Simulation summary

1. monoclinic Al7BN8 in Cm, #8, substitutional Pd impurity at the B site, an ordered alloy: HSE06 distance from the Pd atom to its nearest neighbour, N (charge +1) 2.01 Å, displacement of the Pd atom from the lattice site (charge +1) 0.24 Å, distance from the Pd atom to its nearest neighbour, N (charge 0) 2.10 Å, displacement of the Pd atom from the lattice site (charge 0) 0.11 Å, distance from the Pd atom to its nearest neighbour, N (charge -1) 2.16 Å, displacement of the Pd atom from the lattice site (charge -1) 0.18 Å